Computed values

Task: estimate the DFT-r2SCAN result for orthorhombic SrMg<sub>5</sub>In<sub>7</sub> (space group Imm2).
Answer: ⟨q<sub>Bader</sub>⟩(Sr) 1.34 e, ⟨q<sub>Bader</sub>⟩(Mg) 1.39 e and ⟨q<sub>Bader</sub>⟩(In) -1.18 e

Task: estimate the DFT-r2SCAN result for hexagonal Ho<sub>3</sub>CuSiSe<sub>7</sub> (space group P6<sub>3</sub>).
Answer: ⟨q<sub>Bader</sub>⟩(Ho) 1.91 e, ⟨q<sub>Bader</sub>⟩(Cu) 0.27 e, ⟨q<sub>Bader</sub>⟩(Si) 2.23 e and ⟨q<sub>Bader</sub>⟩(Se) -1.18 e

Q: What does r2SCAN+rVV10 give for InAsS4 (space group I-4)?
A: The ⟨q<sub>Bader</sub>⟩(In) is 1.34 e, the ⟨q<sub>Bader</sub>⟩(As) is 1.18 e and the ⟨q<sub>Bader</sub>⟩(S) is -0.63 e.

Q: What does DFT-r2SCAN give for VMoRuPt (space group Pmmm)?
A: The ⟨q<sub>Bader</sub>⟩(V) is 1.13 e, the ⟨q<sub>Bader</sub>⟩(Mo) is 0.63 e, the ⟨q<sub>Bader</sub>⟩(Ru) is -0.48 e and the ⟨q<sub>Bader</sub>⟩(Pt) is -1.28 e.

Q: What does DFT-r2SCAN give for Zr3Zn2Al3 (space group Cmcm)?
A: The ⟨q<sub>Bader</sub>⟩(Zr) is 1.23 e, the ⟨q<sub>Bader</sub>⟩(Zn) is -1.84 e and the ⟨q<sub>Bader</sub>⟩(Al) is 0.00 e.

Task: estimate the DFT-r2SCAN result for Mg5Pd3 (space group I4/mcm).
Answer: ⟨q<sub>Bader</sub>⟩(Mg) 1.51 e and ⟨q<sub>Bader</sub>⟩(Pd) -2.52 e

Task: estimate the DFT-r2SCAN result for orthorhombic MgNb<sub>5</sub>Ru<sub>6</sub> (space group Immm).
Answer: ⟨q<sub>Bader</sub>⟩(Mg) 1.59 e, ⟨q<sub>Bader</sub>⟩(Nb) 1.15 e and ⟨q<sub>Bader</sub>⟩(Ru) -1.22 e

Task: estimate the DFT-r2SCAN result for hexagonal Y<sub>3</sub>RhAu<sub>2</sub>In<sub>3</sub> (space group P-62m).
Answer: ⟨q<sub>Bader</sub>⟩(Y) 1.73 e, ⟨q<sub>Bader</sub>⟩(Rh) -1.32 e, ⟨q<sub>Bader</sub>⟩(Au) -1.79 e and ⟨q<sub>Bader</sub>⟩(In) -0.09 e

Q: What does DFT-r2SCAN give for Sr2Rh4IrSb3 (space group P-4m2)?
A: The ⟨q<sub>Bader</sub>⟩(Sr) is 1.42 e, the ⟨q<sub>Bader</sub>⟩(Rh) is -0.64 e, the ⟨q<sub>Bader</sub>⟩(Ir) is -0.56 e and the ⟨q<sub>Bader</sub>⟩(Sb) is 0.10 e.

Q: What does DFT-r2SCAN give for LiAlO2 (space group P41212)?
A: The ⟨q<sub>Bader</sub>⟩(Li) is 0.90 e, the ⟨q<sub>Bader</sub>⟩(Al) is 2.56 e and the ⟨q<sub>Bader</sub>⟩(O) is -1.73 e.

Q: What does DFT-r2SCAN give for Mg6PdCu (space group I4/mmm)?
A: The ⟨q<sub>Bader</sub>⟩(Mg) is 0.85 e, the ⟨q<sub>Bader</sub>⟩(Pd) is -3.15 e and the ⟨q<sub>Bader</sub>⟩(Cu) is -1.93 e.

Q: What does DFT-r2SCAN give for cubic TiWMn<sub>2</sub> (space group Fm-3m)?
A: The ⟨q<sub>Bader</sub>⟩(Ti) is 1.34 e, the ⟨q<sub>Bader</sub>⟩(W) is -0.30 e and the ⟨q<sub>Bader</sub>⟩(Mn) is -0.52 e.

Q: What does r2SCAN+rVV10 give for FrCuZrSe3 (space group Cmcm)?
A: The ⟨q<sub>Bader</sub>⟩(Fr) is 0.81 e, the ⟨q<sub>Bader</sub>⟩(Cu) is 0.34 e, the ⟨q<sub>Bader</sub>⟩(Zr) is 2.03 e and the ⟨q<sub>Bader</sub>⟩(Se) is -1.06 e.

Task: estimate the r2SCAN+rVV10 result for monoclinic FrTiTe<sub>2</sub> (space group C2/c).
Answer: ⟨q<sub>Bader</sub>⟩(Fr) 0.80 e, ⟨q<sub>Bader</sub>⟩(Ti) 1.38 e and ⟨q<sub>Bader</sub>⟩(Te) -1.09 e

Q: What does r2SCAN+rVV10 give for triclinic C<sub>12</sub>H<sub>17</sub>NO<sub>4</sub> (space group P-1)?
A: The ⟨q<sub>Bader</sub>⟩(C) is 0.27 e, the ⟨q<sub>Bader</sub>⟩(H) is 0.17 e, the ⟨q<sub>Bader</sub>⟩(O) is -1.21 e and the ⟨q<sub>Bader</sub>⟩(N) is -1.29 e.

Q: What does DFT-r2SCAN give for triclinic Cr<sub>19</sub>S<sub>30</sub> (space group P-1)?
A: The ⟨q<sub>Bader</sub>⟩(Cr) is 1.40 e and the ⟨q<sub>Bader</sub>⟩(S) is -0.89 e.

Task: estimate the DFT-r2SCAN result for orthorhombic Sr<sub>8</sub>MgAl<sub>2</sub> (space group Immm).
Answer: ⟨q<sub>Bader</sub>⟩(Sr) 0.99 e, ⟨q<sub>Bader</sub>⟩(Mg) -2.28 e and ⟨q<sub>Bader</sub>⟩(Al) -2.84 e

Q: What does DFT-r2SCAN give for hexagonal Hf<sub>2</sub>PdZn<sub>3</sub> (space group P6/mmm)?
A: The ⟨q<sub>Bader</sub>⟩(Hf) is 1.45 e, the ⟨q<sub>Bader</sub>⟩(Pd) is -1.24 e and the ⟨q<sub>Bader</sub>⟩(Zn) is -0.55 e.

Task: estimate the DFT-r2SCAN result for HfTi5Zn4 (space group P4/mmm).
Answer: ⟨q<sub>Bader</sub>⟩(Hf) -0.27 e, ⟨q<sub>Bader</sub>⟩(Ti) 0.93 e and ⟨q<sub>Bader</sub>⟩(Zn) -1.10 e

Task: estimate the DFT-r2SCAN result for trigonal PdRuF<sub>6</sub> (space group P-31c).
Answer: ⟨q<sub>Bader</sub>⟩(Pd) 1.37 e, ⟨q<sub>Bader</sub>⟩(Ru) 2.24 e and ⟨q<sub>Bader</sub>⟩(F) -0.60 e

Task: estimate the DFT-r2SCAN result for C15 ScIr<sub>2</sub> (space group Fd-3m).
Answer: ⟨q<sub>Bader</sub>⟩(Sc) 1.68 e and ⟨q<sub>Bader</sub>⟩(Ir) -0.84 e

Task: estimate the DFT-r2SCAN result for tetragonal SrScMgPt<sub>2</sub> (space group I-4m2).
Answer: ⟨q<sub>Bader</sub>⟩(Sr) 1.39 e, ⟨q<sub>Bader</sub>⟩(Sc) 1.52 e, ⟨q<sub>Bader</sub>⟩(Mg) 1.50 e and ⟨q<sub>Bader</sub>⟩(Pt) -2.20 e

Q: What does r2SCAN+rVV10 give for triclinic C<sub>10</sub>H<sub>12</sub>S<sub>4</sub> (space group P-1)?
A: The ⟨q<sub>Bader</sub>⟩(C) is -0.12 e, the ⟨q<sub>Bader</sub>⟩(H) is 0.03 e and the ⟨q<sub>Bader</sub>⟩(S) is 0.23 e.

Q: What does r2SCAN+U give for Na₃CeI₆ (sodium cerium iodide) (space group #5)?
A: The ⟨q<sub>Bader</sub>⟩(Na) is 0.87 e, the ⟨q<sub>Bader</sub>⟩(Ce) is 1.88 e and the ⟨q<sub>Bader</sub>⟩(I) is -0.75 e.

Task: estimate the DFT-r2SCAN result for tetragonal PaIrPd<sub>2</sub> (space group P4/mmm).
Answer: ⟨q<sub>Bader</sub>⟩(Pa) 1.76 e, ⟨q<sub>Bader</sub>⟩(Ir) -0.90 e and ⟨q<sub>Bader</sub>⟩(Pd) -0.43 e

Task: estimate the DFT-r2SCAN result for tetragonal CaRu<sub>4</sub>Ge<sub>6</sub> (space group I-42m).
Answer: ⟨q<sub>Bader</sub>⟩(Ca) 1.41 e, ⟨q<sub>Bader</sub>⟩(Ru) -0.55 e and ⟨q<sub>Bader</sub>⟩(Ge) 0.13 e

Task: estimate the DFT-r2SCAN result for rhombohedral ordered CsMg<sub>0.5</sub>Zn<sub>0.5</sub>F<sub>3</sub> (space group R-3m).
Answer: ⟨q<sub>Bader</sub>⟩(Cs) 0.92 e, ⟨q<sub>Bader</sub>⟩(Mg) 1.79 e, ⟨q<sub>Bader</sub>⟩(Zn) 1.49 e and ⟨q<sub>Bader</sub>⟩(F) -0.85 e

Task: estimate the DFT-r2SCAN result for tetragonal Ba<sub>2</sub>NiZnN (space group P4/mmm).
Answer: ⟨q<sub>Bader</sub>⟩(Ba) 1.13 e, ⟨q<sub>Bader</sub>⟩(Ni) 0.05 e, ⟨q<sub>Bader</sub>⟩(Zn) -0.89 e and ⟨q<sub>Bader</sub>⟩(N) -1.41 e

Q: What does r2SCAN+rVV10 give for monoclinic Sr<sub>3</sub>Au<sub>2</sub>As<sub>4</sub> (space group C2/m)?
A: The ⟨q<sub>Bader</sub>⟩(Sr) is 1.45 e, the ⟨q<sub>Bader</sub>⟩(Au) is -0.70 e and the ⟨q<sub>Bader</sub>⟩(As) is -0.74 e.

Q: What does r2SCAN+U give for monoclinic FrUI<sub>6</sub> (space group C2)?
A: The ⟨q<sub>Bader</sub>⟩(Fr) is 0.88 e, the ⟨q<sub>Bader</sub>⟩(U) is 2.02 e and the ⟨q<sub>Bader</sub>⟩(I) is -0.48 e.

Q: What does DFT-r2SCAN give for hexagonal Sc<sub>6</sub>VBi<sub>2</sub> (space group P-62m)?
A: The ⟨q<sub>Bader</sub>⟩(Sc) is 1.21 e, the ⟨q<sub>Bader</sub>⟩(V) is -3.16 e and the ⟨q<sub>Bader</sub>⟩(Bi) is -2.05 e.

Task: estimate the DFT-r2SCAN result for Sc2MgCoC (space group P4/mmm).
Answer: ⟨q<sub>Bader</sub>⟩(Sc) 1.39 e, ⟨q<sub>Bader</sub>⟩(Mg) 0.87 e, ⟨q<sub>Bader</sub>⟩(Co) -1.04 e and ⟨q<sub>Bader</sub>⟩(C) -1.77 e